Computed values

Calculations on hemimorphite (Zn4Si2O7(OH)2·H2O) with DD-r2SCANH with spin-orbit coupling yield a calculated band gap of 7.5 eV. Calculations on ThTe2I2 (space group C2/m) with rev-vdW-DF2 yield a calculated band gap of 0.6 eV. With HSE, we obtain for Y5Te4I (space group I4/m) a calculated band gap of 0.0 eV. Calculations on double perovskite barium indium niobate with r²SCAN yield a calculated band gap of 4.0 eV.